Calculated properties

PBE+D3 predicts that tausonite (SrTiO3) has a highest Γ phonon frequency (with NAC) of 757 1/cm.
HSE06+D3 predicts that B1 BaO has a highest Γ phonon frequency (with NAC) of 425 1/cm and an ω_LO(Γ) of 425 1/cm. In experiments on it, the zone-centre LO phonon is 13.02 THz (rock salt, 300 K, inelastic neutron scattering).
PBE0 gives monteponite (CdO) a highest Γ phonon frequency (with NAC) of 474 1/cm and an ω_LO(Γ) of 474 1/cm. In the lab, it shows a zone-centre LO phonon of 527 cm⁻¹ (cubic).
BEEF-vdW predicts that Ti3AlC2 in P63/mmc (remark: the same as without the splitting, since it is a metal in BEEF-vdW) has a highest Γ phonon frequency (with NAC) of 654 1/cm.
PBEsol+U, on the crystal relaxed again in that, with a U of 3.5 eV on Fe and 6.2 eV on Ni gives inverse spinel NiFe2O4 in No. 74 a highest Γ phonon frequency (with NAC) of 677 1/cm.
r2SCAN0 gives wurtzite CdS in P63mc a highest Γ phonon frequency (with NAC) of 306 1/cm. Measurements on it find a zone-centre LO phonon of 306 cm⁻¹ (wurtzite).
r2SCAN, harmonic gives monoclinic MgWO4 a highest Γ phonon frequency (with NAC) of 924 1/cm.
revPBE gives Cs2HfF6 in P-3m1 a highest Γ phonon frequency (with NAC) of 542 1/cm.
r2SCANh gives KNb3O8 in Cmcm a highest Γ phonon frequency (with NAC) of 1021 1/cm.
r2SCAN+D3 predicts that palmierite-type Ba3V2O8 has a highest Γ phonon frequency (with NAC) of 939 1/cm.
LDA gives B1 NaF a highest Γ phonon frequency (with NAC) of 428 1/cm and an ω_LO(Γ) of 428 1/cm. Measurements on it find a zone-centre LO phonon of 419 cm⁻¹ (NaCl structure, 298 K, IR reflectivity analysis).
GGA-PBEsol gives PtSe2 in No. 164 (remark: the same as without the splitting, since it is a metal in PBEsol) a highest Γ phonon frequency (with NAC) of 218 1/cm.
GGA-PBE gives xenotime TbPO4 a highest Γ phonon frequency (with NAC) of 1133 1/cm.
r2SCAN+D3 predicts that trigonal Li2ZrF6 has a highest Γ phonon frequency (with NAC) of 642 1/cm.
HSE06+D3 gives wittichenite BiCu3S3 a highest Γ phonon frequency (with NAC) of 367 1/cm.
BLYP predicts that sellaite (MgF2) has a highest Γ phonon frequency (with NAC) of 584 1/cm.
GGA-PBEsol gives CuFeS2 in No. 122 (remark: the same as without the splitting, since it is a metal in PBEsol) a highest Γ phonon frequency (with NAC) of 389 1/cm.
HSE06 gives LiH in Fm-3m a highest Γ phonon frequency (with NAC) of 1128 1/cm and an ω_LO(Γ) of 1128 1/cm. Experiment gives LiH (Fm-3m) a zone-centre LO phonon of 1120 cm⁻¹ (natural Li, infrared reflectivity).
r²SCAN gives Rb2ZrF6 in No. 164 a highest Γ phonon frequency (with NAC) of 582 1/cm.
HSE06 predicts that ZnSe has a highest Γ phonon frequency (with NAC) of 250 1/cm and an ω_LO(Γ) of 250 1/cm. Experimentally, it has a zone-centre LO phonon of 253 cm⁻¹ (cubic, 298 K, Raman scattering).
RPBE gives sulvanite Cu3VS4 in No. 215 a highest Γ phonon frequency (with NAC) of 436 1/cm.
revTPSS gives hcp Zn (remark: the same as without the splitting, since it has no polar mode) a highest Γ phonon frequency (with NAC) of 186 1/cm.
HSEsol gives zircon LuVO4 a highest Γ phonon frequency (with NAC) of 1012 1/cm.
optB86b-vdW gives magnetite (Fe3O4) in No. 227 (remark: the same as without the splitting, since it is a metal in optB86b-vdW) a highest Γ phonon frequency (with NAC) of 618 1/cm.
GGA-PBEsol predicts that rutile MnF2 in No. 136 has a highest Γ phonon frequency (with NAC) of 469 1/cm.
revTPSS gives AlTi4N3 in P63/mmc (remark: the same as without the splitting, since it is a metal in revTPSS) a highest Γ phonon frequency (with NAC) of 614 1/cm.
HSE06+D3 predicts that chalcopyrite ZnSnP2 has a highest Γ phonon frequency (with NAC) of 384 1/cm.
HSE06 gives cubic CaF2 a highest Γ phonon frequency (with NAC) of 469 1/cm and an ω_LO(Γ) of 469 1/cm. Measurements on it find a zone-centre LO phonon of 460 cm⁻¹.
B3LYP predicts that geikielite (MgTiO3) has a highest Γ phonon frequency (with NAC) of 817 1/cm.
PBE0 gives wurtzite CdSe in No. 186 a highest Γ phonon frequency (with NAC) of 205 1/cm. In the lab, it shows a zone-centre LO phonon of 210 cm⁻¹.
PBE0 predicts that TbMnO3 in No. 62 has a highest Γ phonon frequency (with NAC) of 733 1/cm.
r2SCAN+D3 predicts that zircon-type ScPO4 in I41/amd has a highest Γ phonon frequency (with NAC) of 1210 1/cm.